Calculated properties

Crystal; Symmetry; System; Functional; Remark; Result
zinc-blende Si0.5Ge0.5; -; manganese-on-silicon substitution (MnSi), an ordered alloy, charge -1, spin 2, about Cs symmetry, nucleus: Ge with 3 Si at 2.37 to 2.38 Å and 1 Mn at 2.46 Å, 2.46 Å from the atom with the most spin; hybrid DFT (HSE06); "may be spin-contaminated; the isotropic part lacks core polarization"; "⁷³Ge principal hyperfine coupling constant of smallest magnitude 4.83 MHz; intermediate-magnitude principal value of the ⁷³Ge hyperfine tensor 5.08 MHz; principal ⁷³Ge HFCC of greatest magnitude 5.23 MHz"
reaction Ru(acac)2(CO)2* → Ru(acac)2(CO)* + CO* on Ru(0001) precovered with 5.7 CO per nm²; -; 1.59 nm² cell, acac: acetylacetonate; harmonic transition-state theory on RPBE//rev-vdW-DF2; "any barrier to entering the layer is left out; may be too fast, as any rise to the separated fragments isn't counted"; log₁₀ of the reaction probability per gas-surface collision at 300 °C, without blocking by the layer -29.4
amorphous In-Ga oxide (In:Ga = 3:1); -; "O atom (bonded to 3 In; 3.61 Å from the defect) at an O vacancy with one H 2.6 Å away (charge -1; as H on metal; the missing O was bonded to 3 In; the metals nearest to the vacant site are In at 1.6 Å, In at 2.2 Å, In at 2.5 Å, In at 2.8 Å and Ga at 3.0 Å)"; HSE06 on r2SCAN geometries; "such values missed their lab check; a learned potential made the glass; it may ionize in a larger cell; metals trap two of the electrons, and in HSE06 such forms are almost never as stable as charge +1"; electric quadrupole coupling constant C_Q of the O-17 nucleus 4.73 MHz
transition state of the gas-phase abstraction Pt(MeCp)(CH3)3 + CF3 → Pt(MeCp)(CH2)(CH3)2 + CHF3; -; on the doublet potential energy surface; ωB97X-D3(BJ); -; "imaginary frequency ν‡ (absolute value) 1533 cm^-1; Hirshfeld group charge Q of the atoms originating from the first reactant 0.08 e; summed atomic spin populations Σρ_spin of the reactant 1 fragment 0.49"
ScAl; Pm-3m; In migration by the vacancy mechanism, on Al's site, paired with a vacancy of Al, rich limits set by the pure elements or spontaneous vacancies, ignoring other compounds; RPBE on r2SCAN geometries; "the same calculation in r2SCAN missed its lab check; an upper bound; diffusion in real samples may be far faster"; "activation energy of diffusion with equilibrium vacancies, Sc-rich 2.72 eV; activation energy of diffusion with equilibrium vacancies, Al-rich 3.58 eV"
polar o-Hf0.5Zr0.5O2 with 6.25% of the cations replaced by Tb and 1.56% of the O sites left vacant as compensation; -; no applied stress, one SQS realization with cell contents Hf15Zr15Tb2O63; r2SCAN+rVV10; not checked against measurements; one third of the trace of the optical dielectric tensor 4.83
nitrogen substituting for oxygen near the interface of amorphous HfO2 on amorphous In3GaZn2O8; -; layer: amorphous In3GaZn2O8, distance from interface 1: 2.6 Å, bonded atoms: 3 In + 1 Zn; HISS; "one site in one model; a metastable level in HSE06; includes a wider rearrangement of the stack; the same calculation in HSE06 missed its lab check"; (+2/+1) charge transition level above the a-In3GaZn2O8 VBM 1.99 eV
complex of hydrogen with silicon-site boron close to where Si3N4 meets (001)-oriented Si; -; distance from interface 1 into the Si: 9.3 Å; hybrid DFT (HSE06); one site in one model; "total spin magnetization in charge state -1 1 μ_B; peak single-atom spin from Hirshfeld population analysis, on Si, in the -1 charge state 0.27 μ_B"
thermal ALD of ZrSi2 on Si-terminated ZrSi2(021) (axes c < a < b) from ZrCl4, then SiCl4, then H2; -; doses: 10 Pa for 2 s then 100 Pa for 10 s then 100 Pa for 10 s, with 5 s purges; a mean-field microkinetic model on rev-vdW-DF2 (worse than guessing on published processes); "this model missed its lab check; some by-products' volatility is assumed; no growth of ZrSi2; that may be false, as this functional puts deposition too far uphill"; "net GPC (Si, 100 °C) 0.00 atoms/nm²; net GPC (Zr, 100 °C) 0.00 atoms/nm²; net GPC (Si, 400 °C) 0.097 atoms/nm²; net GPC (Zr, 400 °C) 0.049 atoms/nm²"
MoHCp(CO)3 adsorbed on Mo(110) precovered with 9.1 NH per nm²; -; 1.75 nm² of surface per periodic cell; rev-vdW-DF2; "this method missed its lab check on clean surfaces; an adsorbed state may be short-lived; it may split as it lands; the layer has a lower arrangement that the search missed"; "surface binding energy of the adsorbate, Eb (negative if bound) -4.28 eV; adsorption energy difference from the bare surface (positive if weaker) 1.19 eV"
ZrO2(-111) (monoclinic, clean surface); -; ordered monolayer of the alcohol C4H10O (R-OH → RO* + H*, R = butyl, H* on a surface anion), 4.51 molecules/nm², 2 per cell; r2SCAN+rVV10 on rev-vdW-DF2 geometries; "this kind of calculation missed its lab check; such changes were mostly too negative; protons moved, so the layer isn't quite the equation's product"; work function shift ΔΦ on coating (vacuum-level step, excluding band bending) -1.43 eV
extra Rh atom in ordinary-density amorphous SiO2 built by bond switching; -; q = -1, ensemble mean over amorphous models, lowest-energy site in each; DFT (r2SCAN); the glass is a bond-switching model; "Bader partial charge of rhodium -0.54 e; total magnetisation 0.0 μ_B"
amorphous indium-gallium oxide (1:5 In:Ga); -; Ga atom (bonded to 4 O at 1.80 to 1.86 Å), pristine structure from quench run 4; r2SCAN with semicore states; "such values missed their lab check; a learned potential made the glass"; ⁷¹Ga quadrupolar coupling constant C_Q -22.3 MHz
monoclinic IGZO (InGaZnO4); P2/m; tungsten–oxygen defect pair (W_In–O_i), cation-ordered model, 6-fold O-coordinated In site, mean neighbour distance 2.19 Å, spin moment 1 μB at charge +2 and 0 μB at charge +1, higher-energy local minimum at charge +2; DFT (r2SCAN); "one charge is never the lowest (negative U); one charge would lose its carrier to a band; from an extrapolated curve; such barriers missed their lab check, and real ones can be far lower"; "Marcus-theory energy barrier to electron capture, initial charge +2 0.20 eV; Marcus hole-capture barrier, q = +1 0.49 eV"
amorphous multicomponent oxide with In, Ga and Zn cations in a mole ratio of 2:3:1; -; "In atom (neighbours O at 2.16, 2.17, 2.18, 2.20, 2.22 and 2.28 Å; nearest metal Ga at 3.24 Å; 5.4 Å from the defect) at an O vacancy holding one H (charge 0; as H on metal; the missing O was bonded to 2 In and 2 Ga; nearest metals Ga at 2.0 Å, Ga at 2.0 Å, In at 2.5 Å, In at 2.5 Å and In at 3.5 Å)"; DFT (r2SCAN); "a learned potential made the glass; this form is never the stable one in HSE06"; "s contribution to the local spin moment in the PAW sphere 0.004 electrons; p-electron spin moment of the atom within its PAW sphere 0.002 electrons; d spin density integrated over the atom's PAW sphere 0.001 electrons"
amorphous Si40O40N18C10H14 cell representing SiOCN with 11 at.% H; -; reaction Si-N + HBr → Si-Br + H-N of one molecule with one Si-N bond, single representative site, d(Si–N) = 1.73 Å, attacked Si coordination: 3 O + 1 N, leaving N coordination: 3 Si, ∠Si–N–Si = 115° and 122° to the breaking bond; transition-state theory on r2SCAN+rVV10; "not checked against measurements; the glass is a bond-switching model; the highest of 2 saddles; no tunnelling or back reaction"; pre-exponential factor including the ZPE term at 900 °C (log10 of the value in s⁻¹) 12.2
amorphous GaF3 model; -; "top Ga atom (originally bonded to 5 F) carrying 3 Me2amd (the surface has 3 F fewer; Me2amd = N,N'-dimethylacetamidinate), simulation cell with a 1.39 nm² cross-section parallel to the surface"; r2SCAN+rVV10; "a state may be metastable; crowded by its periodic images; one site of one small amorphous model"; "QTAIM charge of the Ga atom 1.85 e; total Bader charge of the ligands -1.22 e; outward relaxation of the Ga atom 1.91 Å; shortest bond length between the Ga atom and the surface 1.92 Å; number of bonds anchoring the gallium atom to the surface that remain 1"
monoclinic hafnium oxide; -; indium–lutetium defect pair (InHf–LuHf), total magnetization (μB): 1 for q = -1, 0 for q = -2, metastable minimum for q = -2; HISS; "one charge is never the lowest (negative U); the pair isn't bound at some charges"; "mass-weighted atomic displacement between the relaxed -1 and -2 charge states 3.49 amu^½ Å; peak atomic displacement for the -1/-2 charge-state pair 0.18 Å"
(101) face of alpha-cristobalite SiO2 carrying 4.9 hydroxyls per square nanometre as single silanols; -; "C atom (in C10H28GeO2SbSi2; bonded to 2 H, O and C; one of 2 alike) of the adsorbed product of the step O-Ge(OEt)3* + Sb(SiMe3)3 → O-Ge(OEt)2(Sb(SiMe3)2)* + SiMe3(OEt) (earlier: Ge(OEt)4 binds at O-H and loses OEt as EtOH), coverage 0.61 × 10¹⁴ cm⁻²"; PBEsol ΔSCF on r2SCAN+rVV10 geometries; "not checked against measurements; the product may have lower forms; less sure, as electrons probably drifted into a level that the hole pulls down"; core-level C 1s binding-energy shift (relative to C bonded to 2 H, O and C in gaseous Ge(OEt)4) 0.03 eV
bilayer GaSe-structure Ga2SSe in AbbA BaaB stacking with S faces meeting at the interface (Se-Ga-Ga-S below, S-Ga-Ga-Se above); -; stacking sequence read from the bottom up, capital letters denote anions; r2SCAN+rVV10; not checked against measurements; "perpendicular distance between facing atomic planes of neighbouring layers 3.190 Å; rigid-layer breathing mode frequency 27.9 cm^-1"
BAs (F-43m) at 3.12% C occupancy of the As site (1.1×10²¹ C atoms per cm³); -; periodic neutral impurities, r2SCAN lattice of the undoped host, spin-orbit coupling neglected; DFT (r2SCAN); the same calculation in HSE06 missed its lab check; "m*_opt (holes) 0.352 m₀; ħω_p 2.11 eV"
molecule of H2 occupying an interstice in an amorphous oxide of In and Zn in the atomic ratio 1:3; -; averaged over void-adjacent sites; DD-PBE0 + transition-state theory with r2SCAN prefactors; "a learned potential made the glass; not checked against measurements"; log10 of the lowest-barrier hop's rate per second, charge 0, H2 moving to another site, at 100 °C 0.5
cubic gallium phosphide; -; silicon–silicon defect pair (SiGa–SiGa), charge 0, Cs symmetry, local vibrational mode: the 3rd highest of 6; DFT (r2SCAN); the structure may be metastable in r2SCAN; "harmonic wavenumber ν̃ 472 cm^-1; harmonic frequency calculated in the 64-atom host supercell with one k-point 473 cm^-1; harmonic LVM frequency (²⁸Si → ³⁰Si at both defect Si atoms) 463 cm^-1"
amorphous In-Ga-Zn oxide (In:Ga:Zn = 10:1:1); -; "In atom (bonded to 6 O; 2.84 Å from the defect) at interstitial H (charge +1; as a hydroxyl; nearest metals In at 2.4 Å, In at 2.6 Å, In at 2.7 Å, In at 2.8 Å and In at 3.1 Å)"; DFT (r2SCAN); "such values missed their lab check, which had only other elements; a learned potential made the glass"; "C_Q (e²qQ/h) of ¹¹⁵In 166 MHz; electric-field-gradient (EFG) asymmetry η 0.46"
amorphous indium-zinc oxide (1:5 In:Zn); -; "Zn atom (neighbours O at 1.88, 1.89 and 1.89 Å; nearest metal Zn at 2.74 Å; 2.58 Å from the defect) at an O vacancy (charge +2; the missing O was bonded to 2 In and 2 Zn; nearest metals Zn at 2.0 Å, In at 2.4 Å, Zn at 2.6 Å, In at 2.9 Å and Zn at 3.3 Å)"; DFT (r2SCAN); "not checked against measurements; a learned potential made the glass; without the cell's charged background, about 0.2 eV higher per unit of positive charge; with the core hole its sign may differ"; "Zn 1s binding energy shift in the initial-state approximation, relative to the Zn mean in the pristine film 0.80 eV; Zn 1s binding energy shift in the initial-state approximation, relative to the same atom without the defect 0.96 eV"
rearranged amorphous Si3N4 with F and NH; -; one impact of a neutral 15 eV Ar atom, normal incidence, aimed 0.1 Å from the highest Si atom, on a line passing 0.69 Å from an F 0.6 Å above the top and 0.10 Å from an Si 0.8 Å below the top, slab at 0 K; r2SCAN molecular dynamics; "one trajectory, not a mean; a learned potential made the glass"; "maximum E_recoil over all F atoms of the slab 7.14 eV; maximum E_recoil over all H atoms of the slab 0.15 eV"
Ti-doped tetragonal Hf0.75Zr0.25O2 (P42/nmc) with 3.12% of the cation sites substituted; -; no applied stress, one SQS realization with cell contents Hf23Zr8TiO64; DFT (r2SCAN); the same calculation in r2SCAN+rVV10 missed its lab check; E − E_Pca2_1 59.7 meV per formula unit
V_N–2H complex near the interface of Si3N4 on the polar GaN faces; -; depth 5.1 Å in a-Si3N4 from interface 1 with the Ga face (0001) of GaN; DFT (r2SCAN); "one site in one model; includes a wider rearrangement of the stack; the passivant doesn't stay bonded at the defect; not checked against measurements"; "binding energy (positive if bound) relative to 2 separate atoms of interstitial H 1.8 Å into the amorphous Si3N4 (Fermi level at mid-gap of GaN) -2.44 eV; binding energy (positive if bound) relative to 2 separate atoms of interstitial H 1.8 Å into the amorphous Si3N4 (Fermi level at the CBM of GaN) -0.80 eV"
reaction Ir(MeCp)(cod)* → Ir(cyclo[CCH2CH2CHCHCH2CH2CH])(MeCp)* + H* on Ir(100); -; cod: 1,5-cyclooctadiene; r2SCAN+rVV10//rev-vdW-DF2; "this method puts whole depositions too far uphill; an adsorbate's ring lies on the surface, and has nearly left its metal"; energy of reaction with all species adsorbed separately -3.86 eV
Si2Cl6(ad) → 2 SiCl3(ad) on Si-terminated TaSi2(10-12), precovered with 15.7 F per nm²; -; 1.53 nm² of surface per periodic cell; RPBE//rev-vdW-DF2; "the surface itself rearranges; the layer rearranges into a lower form than its reference; the layer has a lower arrangement that the search missed; the barrier may be far too high, as the path may not begin at the reactant's lowest pose; counts from the reactant's rearranged layer; the top may be too high, as its layer is in a higher form than the reactant's; the search may have missed a lower arrangement of the layer; may include a further rebuilding of the surface; further bonds break past the saddle; the reactant is unbound in this method, so this means little"; barrier height from the adsorbed reactant to the transition state 5.41 eV
N vacancy with added 2 H near the interface of pseudomorphic Al0.25Ga0.75N on GaN(0001); -; 1.6 Å inside GaN from interface 1, Al0.25Ga0.75N/GaN on the (0001) Ga face; hybrid DFT (HSE06); "one site in one model; the passivant doesn't stay bonded at the defect; its depth differs with its charge"; total spin magnetization in charge state +3 0.00 μ_B
extra Sr atom in amorphous hydrogenated SiC (SiC:H) containing 42% H; -; defect charge 0, ensemble average over cells; DFT (r2SCAN); "the glass is a bond-switching model; charge or spin leaves the guest in some cells"; "net spin moment at the migration saddle point 0.0 μ_B; nearest-neighbour distance of Sr at the migration saddle point 2.31 Å; transition-state strain energy of the glass matrix for migration 4.79 eV"